Computed values

NiTi2O5 (space group Cmcm, orthorhombic), (001) surface, 9.8 Å thick layer; LDA+U (remark: doubtful: it includes the strain energy of another functional's geometry); surface energy per unit area: 1.81 J/m²
SrCrF6 (space group R-3m, rhombohedral), (11-20) surface, 3.6 Å thick layer; DFT (PBEsol); surface energy per unit area: 0.21 J/m²
Pd5Te (space group C2/m, monoclinic), (010) surface, 7.9 Å thick layer; PET-OMat-S (machine-learned potential); surface energy per unit area: 1.31 J/m²
Mg4Pd2GaAl (space group P-6m2, hexagonal), (11-20) surface, 10.9 Å thick layer; HSE06 hybrid DFT (remark: doubtful: it includes the strain energy of another functional's geometry); surface energy per unit area: 1.18 J/m²